- a single Ni adatom on Cu(110) under 1.5% of biaxial tension: r2SCAN+rVV10 (remark: the adatom is metastable, as it's lower once it enters or rearranges the surface) distance to the nearest Cu atom (at its lowest site) 2.30 Å, height above the clean surface's outermost atom (at its lowest site) 1.07 Å, Bader charge (at its lowest site) 0.01 e, magnitude of its Hirshfeld spin moment (at its lowest site) 0.94 μB